Calculated properties

Crystal, Symmetry, System, Theory, Remark, Result
NbTi3N4, #221, -, DFT (r2SCAN), -, density of states within about 0.2 eV of the Fermi energy 0.425 states/eV per atom; Hill-averaged shear modulus GH 206.6 GPa; Hill Young's modulus EH 505.4 GPa; C11 691.4 GPa; C12 111.3 GPa; C44 164.1 GPa
GaBPSb, P3m1, +3% biaxial strain in the (0001) plane, DFT (PBEsol), without LO-TO splitting, top zone-centre optical mode 651 cm⁻¹
ordered Sn0.25Si0.75O2, #71, -, DFT (LDA), -, effective mass of electrons 0.38 m_e
CuGaS2, #156, -, DFT (PBEsol), -, lowest optical phonon frequency at Γ (imaginary shown as negative) 64.17 cm⁻¹